First-principles data

| formula | functional | remark | activation barrier from the adsorbed reactant [eV] |
|---|---|---|---|
| CH$_{3}$N(CH$_{2}$)CH$_{3}$* dissociation to CH$_{3}$N(CH)CH$_{3}$* + H* at the (111) surface of rhodium | r2SCAN+rVV10//rev-vdW-DF2 | the same calculation in rev-vdW-DF2 missed its lab check; the slab's lower magnetic state isn't used | 0.36 |